Computed values

crystal & case & theory & remark & result \\
\hline
acetylacetone (enol) adsorbed on bare β-Ga2O3(010) & adsorbed as the whole molecule, 0.73 per square nanometre & r²SCAN+rVV10 in VASP & the surface is metastable, as it has a lower form; at best metastable, as a reacted form is lower in r2SCAN+rVV10; a bond of the surface opens & adsorbate binding energy E$_b$ (more negative = stronger binding) -2.32 eV \\
SiCl$_4$ adsorbed at the bare (10-10) face of β-Si$_3$N$_4$ & adsorbed as the whole molecule, 0.76 per square nanometre & rev-vdW-DF2//r²SCAN+rVV10 & not checked against measurements; at best metastable, as a reacted form is lower in r2SCAN+rVV10 & adsorbate binding energy E$_b$ (more negative = stronger binding) -0.75 eV \\
CF$_2$ on clean AlN(10-10) & adsorbed as the whole molecule, 1.08 per square nanometre & HSE06-D3//r²SCAN+rVV10 & not checked against measurements; at best metastable, as a reacted form is lower in r2SCAN+rVV10 & adsorbate binding energy E$_b$ (more negative = stronger binding) -2.72 eV \\
HCl on OH/H-terminated Ge(100)-(2×1), one of each per dimer, with the OH groups all on one side of the dimer row & adsorbed as the whole molecule, 0.78 per square nanometre & rev-vdW-DF2//r²SCAN+rVV10 & not checked against measurements; at best metastable, as a reacted form is lower in r2SCAN+rVV10 & adsorbate binding energy E$_b$ (more negative = stronger binding) -0.39 eV \\
H$_2$S/α-quartz SiO$_2$(0001) (bare, Si–O–Si-terminated) & adsorbed as the whole molecule, 0.70 per square nanometre & ωB97M-V//r²SCAN+rVV10 & not checked against measurements & adsorbate binding energy E$_b$ (more negative = stronger binding) -0.19 eV \\
Si2H6 adsorbed on bare monoclinic ZrO2(-111) & coverage 0.75 per nm², intact & r²SCAN+rVV10 & not checked against measurements; at best metastable, as a reacted form is lower in r2SCAN+rVV10 & adsorbate binding energy E$_b$ (more negative = stronger binding) -1.01 eV \\
AlCl3 adsorbed on bare Pt(111) & coverage 0.94 per nm², intact & r²SCAN+rVV10 & this method missed its lab check; counts from the monomer, though the vapour can be largely dimers & adsorbate binding energy E$_b$ (more negative = stronger binding) -2.12 eV \\
W(CO)$_6$ on unpassivated C54-TiSi$_2$(001) & adsorbed as the whole molecule, 0.64 per square nanometre & rev-vdW-DF2 & not checked against measurements; the thin slab distorts; the surface is metastable, as it has a lower form; at best metastable, as a reacted form is lower in r2SCAN+rVV10 & adsorbate binding energy E$_b$ (more negative = stronger binding) -2.86 eV \\
adsorbed SiH$_3$CH$_3$ on the Ru/Si-terminated (110) surface of CsCl-type RuSi & - & RPBE//rev-vdW-DF2 & the same calculation in rev-vdW-DF2 missed its lab check & adsorption energy ΔE$_{ads}$ (exothermic negative) -0.89 eV; reaction energy to form it from the gases CH$_4$, SiH$_4$ and H$_2$ -0.56 eV \\
Cu(acac)2 adsorbed on Al-terminated θ-CuAl2(001) precovered with 1.1 acac per nm² & 1.83 nm² cell, acac: acetylacetonate & RPBE//rev-vdW-DF2 & the same calculation in rev-vdW-DF2 missed its lab check on clean surfaces; it may split as it lands & adsorption energy ΔE$_{ads}$ (exothermic negative) -1.91 eV \\
SiMe3(NEt2) adsorbed on amorphous Al2O3 with 7.2 OH per nm² & coverage 0.90 per nm², intact & RPBE-D3//r²SCAN+rVV10 & not checked against measurements; one small patch, and a learned potential made the glass; the surface is metastable, as it has a lower form & adsorbate binding energy E$_b$ (more negative = stronger binding) -1.13 eV \\
AsH$_3$ on the fully Si–OH terminated 4H-SiC(0001) surface & adsorbed as the whole molecule, 1.02 per square nanometre & r²SCAN+rVV10 & not checked against measurements; an idealized termination & adsorbate binding energy E$_b$ (more negative = stronger binding) -0.21 eV \\
NH on Ir(111) with one fcc-hollow O per four surface Ir atoms in a (2×2) arrangement & adsorbed as the whole molecule, 0.98 per square nanometre & rev-vdW-DF2 & not checked against measurements & adsorbate binding energy E$_b$ (more negative = stronger binding) -4.39 eV \\
NH3 adsorbed on bare Rh(111) & coverage 1.01 per nm², intact & RPBE & the same calculation in r2SCAN+rVV10 missed its lab check & adsorbate binding energy E$_b$ (more negative = stronger binding) -0.62 eV \\
HfCl$_4$ on the unpassivated (10-10) face of wurtzite ZnO & adsorbed as the whole molecule, 0.75 per square nanometre & RPBE-D3//r²SCAN+rVV10 & not checked against measurements & adsorbate binding energy E$_b$ (more negative = stronger binding) -3.36 eV \\
SiI$_4$ on OH/H-terminated Si(100)-(2×1), one of each per dimer, with the OH groups all on one side of the dimer row & adsorbed as the whole molecule, 0.85 per square nanometre & r²SCAN+rVV10 & not checked against measurements & adsorbate binding energy E$_b$ (more negative = stronger binding) -0.63 eV \\